Q: What does SCAN give for TaSTe [R3m, rhombohedral] (remark: doubtful: it includes the strain energy of another functional's geometry)?
A: The formation energy per atom is -0.70 eV atom⁻¹.